When a freestanding 1.16 nm (100) film of iridium (Ir) (Fm-3m, No. 225) (thickness of 6 atomic planes) is calculated with PBEsol on rescaled r2SCAN geometries, the density of states at the Fermi level is 1.00 states/(eV atom). When a Pca2_1 HfO2 (101) slab in vacuum (8 cation layers) (polar c axis, +1.5% in-plane biaxial strain, unpassivated) is calculated with r2SCAN+rVV10 (remark: not checked against measurements; it may have no barrier to the lower form; only metastable), the E_vac(P+ face) − E_vac(P− face) is -2.12 eV. When an O interstitial adjacent to antisite Ga on the Zn sublattice in indium gallium zinc oxide (InGaZnO4) (P2/m, No. 10) (Ga and Zn ordered in rows, charge -1, on the O site with 2 Ga at 1.89 to 1.90 Å and 2 Zn at 1.99 to 2.34 Å, atom: Ga with 6 O at 1.82 to 2.30 Å, part of the defect) is calculated with r²SCAN, the ground-state Bader charge of Ga is 1.99 e and the Δq_Bader(Ga) relative to the pristine bulk is 0.06 e. We ran r²SCAN on scandium-doped wurtzite GaN (41.7% of cation sites) with dopants only in alternate basal planes (lowest unconstrained ferroelectric switching pathway identified for 48 f.u., Ga28Sc20N48 supercell, zero external stress) (remark: not checked against measurements) and found that its polarization switching barrier is 71.3 meV per formula unit. When a vacancy of Ga next to a vacancy of P in zinc-blende GaP (F-43m) (charge -1, spin 1/2, about Cs symmetry, nucleus: Ga with 4 P at 2.36 to 2.38 Å, 3.73 Å from the atom with the most spin, mean of 2 alike) is calculated with HSE06 (remark: this charge is never the stable one), the spin density integrated over the atom's Voronoi cell is 0.008 electrons, the atomic s spin population ρ_s (PAW sphere) is 0.003 electrons, the spin-up minus spin-down p occupation in the atom's PAW sphere is 0.004 electrons and the d-projected spin magnetization within the atom's PAW sphere is 0.001 electrons. We ran r2SCAN ΔSCF on r2SCAN+rVV10 geometries on a Si atom (bonded to 4 I) of gaseous silicon tetraiodide (SiI4) (molecule in isolation) and found that its E_B(Si 2p3/2) (E_vac = 0, calibrated to one experimental line) is 108.79 eV, its ΔBE(Si 2p3/2) vs. gas-phase SiH4 (reference Si bonded to 4 H) is 1.69 eV, its initial-state part of BE(Si 2p3/2) − BE(2p3/2 of Si bonded to 4 H in SiH4 gas) is 3.38 eV and its final-state effect on the Si 2p3/2 core-electron binding energy shift from Si bonded to 4 H in gaseous SiH4 is -1.69 eV. We ran RPBE//rev-vdW-DF2 on the reaction Ru(PhEt)(chd)* → Ru(cyclo[CH2CHCHCHCHCH])(PhEt)* + H* on Ru(0001) precovered with 7.5 NH per nm² (1.59 nm² cell, PhEt: ethylbenzene, chd: 1,3-cyclohexadiene) (remark: it binds differently on the clean surface) and found that its ΔE_a,app (covered − clean), with gas-phase reference states is 0.86 eV. We ran r²SCAN on a substitutional Mo impurity at the Al site in alpha-aluminium oxide (R-3c, No. 167) (most stable geometry for each charge state) (remark: the supercell may bias an open shell's anisotropy; not checked against measurements) and found that its biaxial strain coefficient of the formation energy ((001) plane, tensile strain positive) in charge state -1, Fermi energy at the valence-band maximum is -421 meV/% and its dE_f/dε (uniaxial stress ∥ [100], tensile ε > 0, q = -1, E_F = E_VBM) is -149 meV/%. When a single gas-phase pair of neutral Sr and Sn atoms (lowest-lying state found, taken as positive with the positive pole at Sn) is calculated with scalar-relativistic r2SCAN, the dipole moment with the atoms 1.3 Å apart is -7.72 D, the dipole moment with the atoms 1.4 Å apart is -7.75 D, the dipole moment with the atoms 1.5 Å apart is -7.76 D, the dipole moment with the atoms 1.6 Å apart is -7.79 D, the dipole moment with the atoms 1.8 Å apart is -7.97 D and the dipole moment with the atoms 2 Å apart is -8.34 D. We ran ωB97X-D3(BJ) on gaseous GeCl(OMe)⁻ (doublet, anion of: chloro(methoxo)germanium) and found that its Hirshfeld atomic charge of Ge is -0.18 e, its Hirshfeld atomic charge of Cl is -0.42 e, its Hirshfeld charge of the OMe group is -0.40 e, its Hirshfeld spin population on the Ge atom is 0.84, its Hirshfeld spin population on the Cl atom is 0.06 and its Hirshfeld ρ_spin(OCH₃) is 0.09. We ran PBE0-D3(BJ)//ωB97X-D3(BJ) on gaseous MoCp2Me (name: bis(cyclopentadienyl)(methyl)molybdenum) (remark: not checked against measurements; a ground state's spin is unsure) and found that its adiabatic ionization energy is 5.76 eV. We ran transition-state theory on optB88-vdW//r2SCAN+rVV10 on HfI4 adsorbed on a full inhibitor layer of (dimethylamino)trimethylsilane (bound by SiMe3(NMe2) + H* → SiC3H9* + C2H7N; 2.8 per nm²) on non-crystalline SiO2 with 4.1 surface OH groups per square nanometer (cell footprint 1.45 nm²) (remark: not checked against measurements; one patch of a glass that a learned potential made; the slab has a lower form; with estimated vibrations) and found that its log10 of the molecular desorption rate constant in s⁻¹ at 150 °C is 11.6 and its log10 of the molecular desorption rate constant in s⁻¹ at 250 °C is 12.8. We ran rev-vdW-DF2 on the enol tautomer of acetylacetone adsorbed on bare Pt(111) (intact molecule, surface coverage 0.94 nm^-2) (remark: the same calculation in r2SCAN+rVV10 missed its lab check) and found that its E_slab+ads − E_slab − E_ads,free is -1.15 eV. We ran PBEsol ΔSCF on r2SCAN+rVV10 geometries on a Cl atom (bonded to Si of the surface; Cl-surface Si 2.05 Å) of the adsorbed product of the step HfCl3* → HfCl2* + Cl* (earlier: HfCl4 dissociates at its bond to Cl) on pristine (0001) facet of β-phase Si3N4 (0.67 nm⁻² coverage) (remark: not checked against measurements; the surface is metastable, as it has a lower form; the product may have lower forms) and found that its chemical shift ΔE_b of the chlorine 2p3/2 binding energy relative to chlorine bonded to hafnium in HfCl4 vapour is -2.14 eV. We ran binary-encounter-Bethe (BEB) theory on Hartree-Fock orbitals with an ωB97M-V threshold on gaseous Hf(NH2)(NMe2)2 (name: amidobis(dimethylamido)hafnium) (remark: not checked against measurements; Hartree-Fock's electronic state may differ from DFT's) and found that its total electron-impact ionization cross section at 8 eV is 0.816 Å², its total electron-impact ionization cross section at 10 eV is 1.57 Å², its total electron-impact ionization cross section at 12 eV is 2.73 Å², its total electron-impact ionization cross section at 15 eV is 4.85 Å², its total electron-impact ionization cross section at 20 eV is 9.49 Å² and its total electron-impact ionization cross section at 30 eV is 16.3 Å². We ran r²SCAN on an O atom (bonded to 3 Ga; to 4 Ga without the defect; 2.36 Å from the defect) at an O vacancy holding one H (charge -1; as H on metal; the missing O was bonded to 3 Ga; nearest metals Ga at 1.3 Å, Ga at 2.0 Å, Ga at 2.4 Å, Ga at 3.0 Å and Ga at 3.5 Å) in amorphous Ga-Zn oxide (Ga:Zn = 5:1) (remark: not checked against measurements; a learned potential made the glass; metals trap two of the electrons, and in HSE06 such forms are almost never as stable as charge +1; without the cell's charged background, about 0.2 eV higher per unit of positive charge; with the core hole its sign may differ) and found that its initial-state contribution to the O 1s binding energy shift from the average over O atoms in the defect-free film is -0.16 eV and its initial-state O 1s core-level shift (CLS) from the same atom's binding energy in the pristine structure is -0.43 eV. We ran r2SCAN+rVV10 on one H2 molecule in a-SiOₓ (x = 1.75, Si40O70 model) (saddle point at a single cell's diffusion bottleneck, in an Si7O5 ring, centered 1.91 Å from the closest atom of the guest-free glass, closest contact d(H–O) = 2.19 Å) (remark: the glass is a bond-switching model) and found that its net Bader charge on the molecule is 0.00 e, its bond length r of the molecule is 0.738 Å, its greatest distance moved by any atom of the glass is 0.45 Å and its deformation energy of the glass is 0.19 eV. When the reaction O-H* + RuO4 → O-RuO3(OH)* on amorphous MoO3 with 4.1 OH per nm² (a model of molybdenum's native oxide) (1.46 nm² cell) is calculated with rev-vdW-DF2//r2SCAN+rVV10 (remark: r2SCAN+rVV10 missed its lab check on barriers; from a constrained structure, not a true saddle; one patch of a glass that a learned potential made), the activation energy from the adsorbed state is 0.81 eV and the E_TS − E(separated reactants) is 0.45 eV. When Ti-doped polar orthorhombic HfO2 (Pca2₁) with Ti on 3.12% of cation sites (zero external stress, single Hf31TiO64 SQS cell, concerted ferroelectric switching via tetragonal geometry) is calculated with PBEsol (remark: the same calculation in r2SCAN+rVV10 missed its lab check; real films switch at far lower fields), the intrinsic coercive field from max. dE/dP along the path, forward switching is 16.9 MV/cm and the intrinsic E_c from the steepest slope of the path (backward) is 17.2 MV/cm. We ran r2SCAN+rVV10 on Co-doped tetragonal (P42/nmc) Hf0.5Zr0.5O2 with Co on 9.38% of cation sites and compensating vacancies on 4.69% of O sites (zero external stress, random alloy modelled by one Zr15Hf14Co3O61 SQS) and found that its effective coordination number of Co is 4.9, its mean bond distance of Co to its bonded neighbours is 2.077 Å, its effective coordination number of Hf is 6.7, its mean bond distance of Hf to its bonded neighbours is 2.130 Å, its effective coordination number of Zr is 6.7 and its mean bond distance of Zr to its bonded neighbours is 2.150 Å. When the Si–N bond-breaking step in wet etching of silicon nitride by aqueous HF in the presence of H3O⁺ (SiF-NH at one corner of a Si4(NH)6 cage cluster, H at the others) (1 M pre-complexed etchant, +3 explicit H2O, associative route) is calculated with B3LYP-D4/C-PCM (remark: this method missed its lab check; ωB97M-V's Si-N barriers are far below those from measured etch rates), the Gibbs energy change at 25 °C on going from the structure at the foot of the ωB97M-V barrier to the one at its top is 18.4 kJ mol⁻¹. When a single gas-phase pair of neutral Ti and Kr atoms (lowest state found, referenced to the free atoms) is calculated with scalar-relativistic PBE0 (remark: not checked against measurements), the E_int at R = 0.25 Å is 8470.7 eV, the E_int at R = 0.3 Å is 5547.3 eV, the E_int at R = 0.35 Å is 3855.8 eV, the E_int at R = 0.4 Å is 2666.0 eV, the E_int at R = 0.45 Å is 1873.1 eV and the E_int at R = 0.5 Å is 1359.3 eV. When an F atom (bonded to B, and to Mo of the surface) of intact adsorbed BF3 on p(2×1)-O/Mo(110) (0.5 ML, threefold hollow) (0.89 nm⁻² coverage) is calculated with PBEsol ΔSCF on r2SCAN+rVV10 geometries (remark: not checked against measurements), the F 1s core-level shift (CLS) from F bound to B in gas-phase BF3 after conversion to the vacuum scale by adding the adsorbate-free surface's work function is -4.18 eV. When the H-transfer step from adsorbed CH3CH(CH3)O to the Ni(111) surface, CH3CH(CH3)O* → CH3C(CH3)O* + H* is calculated with RPBE//rev-vdW-DF2 (remark: not checked against measurements), the energy of reaction with all species adsorbed separately is 0.52 eV. When a substitutional N impurity at the O site in hexagonal lanthanum(III) oxide (charge 0, spin 1/2, on the O site with 6 La at a mean 2.73 Å, about D3d symmetry, nucleus: O with 4 La at 2.37 to 2.43 Å, 3.14 Å from the atom with the most spin, mean of 6 alike) is calculated with HSE06, the principal component of A(¹⁷O) with the smallest absolute value is 0.40 MHz, the intermediate-magnitude principal value of the ¹⁷O hyperfine tensor is 0.51 MHz, the ¹⁷O HFC principal value A_ii (greatest in magnitude) is -3.17 MHz and the core correction A_1c to the ¹⁷O Fermi-contact hyperfine coupling is 0.71 MHz. When the gas-phase reaction Si(CH2Ph)F3 → SiF3 + CH2Ph is calculated with a collision-limit estimate on PBE0-D3(BJ) (remark: not checked against measurements), the log10(k∞,max/s⁻¹) at 200 °C is -19.2, the log10(k∞,max/s⁻¹) at 300 °C is -12.4 and the log10(k∞,max/s⁻¹) at 400 °C is -7.6. When gaseous WCl5(SMe2)⁺ (singlet, cation of: pentachloro(dimethyl sulfide)tungsten) is calculated with ωB97X-D3(BJ), the Hirshfeld atomic charge of W is 0.57 e, the least positive chlorine partial atomic charge (Hirshfeld) is -0.03 e, the most positive Hirshfeld charge on a single Cl atom is 0.06 e and the Hirshfeld charge on the dimethyl sulfide ligand is 0.40 e. When a substitutional Na impurity at the Si site in 4H-carborundum (4H polytype, quasi-cubic Si site, charge q = 0, spin moment 3 μ_B, defect density 1 × 10²⁰ cm⁻³) is calculated with PBEsol (partly with r2SCAN force constants) + T-matrix and Boltzmann transport (remark: the same calculation in r2SCAN missed its lab check; leaves out scattering by the defect's spin or reorientation; the change in the bonds probably reaches beyond the atoms calculated; from a small supercell, whose images affect the defect strongly), the κ_L (⊥ c, 300 K) is 174 W/m-K and the κ_L ∥ c at 300 K is 154 W/m-K. We ran RPBE on rescaled rev-vdW-DF2 geometries on N in place of one Si atom 1.6 Å below the Ni/Si-terminated NiSi(010) surface (axes b < a < c, N relaxes off the site) (remark: the same calculation in rev-vdW-DF2 missed its lab check on pure metals; metastable, as a structure with a displaced host atom lies lower) and found that its formation energy of substitutional N at the Si site relative to NH3(g) − 3/2 H2(g) and Si(s) is 2.39 eV and its energy change on moving the impurity to this site from an equivalent site 5.0 Å below the surface is -1.63 eV. When the reaction Sn* + 4 F* + PMe3(g) → Sn vacancy + SnF4(PMe3)(g) at a top Sn atom (originally bonded to 6 F) on SnF4(001) surface (simulation cell with a 1.65 nm² cross-section parallel to the surface) is calculated with rev-vdW-DF2//r2SCAN+rVV10 (remark: not checked against measurements), the energy change of the overall reaction per etched atom is 1.86 eV. We ran LAK on r2SCAN geometries on an O atom (bonded to 3 Ga; 2.66 Å from the defect) at an O vacancy holding one H (charge -1; as H on metal; the missing O was bonded to 2 In and 1 Ga; nearest metals In at 1.8 Å, In at 2.1 Å, Ga at 2.1 Å, In at 3.7 Å and Ga at 3.7 Å) in amorphous InGaO_x (In/Ga = 1/1) (remark: such values missed their lab check; a learned potential made the glass; metals trap two of the electrons, and in HSE06 such forms are almost never as stable as charge +1) and found that its ¹⁷O NMR quadrupolar coupling parameter C_Q is 5.77 MHz. When the O atom (of those within 4 Å) whose 1s level changes most at interstitial H (charge -1) in a-InGaZnO (In:Ga:Zn = 1:1:4) is calculated with LAK ΔSCF on r2SCAN geometries (remark: not checked against measurements; a learned potential made the glass; without the cell's charged background, about 0.2 eV higher per unit of positive charge; some sites include a lasting rearrangement of the glass; most sites probably have a lower form), the average O 1s chemical shift from the mean oxygen binding energy in the defect-free film (16 sites) is -0.39 eV, the O 1s binding energy minus its mean over O atoms in the defect-free film, lowest of 16 sites is -1.09 eV, the highest of 16 site-resolved oxygen 1s binding-energy shifts, with the oxygen mean in the defect-free film taken as zero is 0.86 eV, the site-averaged oxygen 1s core-electron binding energy shift (ΔCEBE) for the 3 sites bonded to 1 indium and 2 zinc atoms, relative to the oxygen mean in the defect-free film is -0.93 eV and the site-averaged oxygen 1s core-electron binding energy shift (ΔCEBE) for the 3 sites bonded to 1 indium and 3 zinc atoms, relative to the oxygen mean in the defect-free film is -0.61 eV.